First-principles data

A Fe(Cu) center in hexagonal SnCu₃ [#194] (1 out of 18) was studied in GGA-PBEsol, where its lattice constant a equals 5.482 Å, its lattice constant c equals 4.252 Å, its mean distance from the doped site to its 12 nearest neighbours equals 2.677 Å and its change in volume per atom equals -0.108 %.

A (100) slab of monoclinic Ti₅C₂N₃ [#12] (slab thickness = 10.1 Å) was studied in GGA-PBEsol, where its computed band gap equals 0.00 eV.

When BN (cubic, F-43m) is measured, the electron affinity is -0.3 eV. A (101̄0) slab of wurtzite boron nitride (slab thickness = 11.0 Å) was studied in GGA-PBEsol, where its electron affinity equals 2.71 eV.

monoclinic Li₄RbCsI₆ [#12] was studied in GGA-PBEsol, where its computed band gap equals 3.47 eV.

Within GGA-PBEsol, AgAl6 [R-3] is found to have a density of states within about 0.4 eV of the Fermi level of 0.378 states/eV per atom.

tetragonal ordered Sc₀.₅Ga₀.₅N [#123] was studied in WC, where its energy of mixing from ScN and GaN in the Fm-3m structure equals 86.27 meV/atom.

Measurements on SrCl2 (Fm-3m) find a band gap of 7.5 eV. Within HSE06@PBE, SrCl2 [Pnnm] is found to have a computed smallest direct gap of 6.638 eV.

Within GGA-PBEsol, triclinic SnMg₄SiGe₂O₁₂ [#1] is found to have an energy of mixing from Mg2SnGeO6 and Mg2SiGeO6 in the Cm structure of -19.20 meV/atom.